a free-standing (111) film of 4 cation layers cut from polar orthorhombic (Pca21) Hf0.5Zr0.5O2, polar axis c, Hf and Zr in alternate planes, with 4 H2O taken up on each face and 1 × (H⁺ taken off on the positive face and H⁺ added on the negative face) per 45 Å² cell; r²SCAN+rVV10 (remark: not checked against measurements; some molecules are loosely bound and turn easily; sensitive to the arrangement of H); vacuum level at the polarization's positive face minus that at its negative face: 0.95 eV; change in ionisation energy from the bare film (from the bulk band edge, mean of both faces): -1.50 eV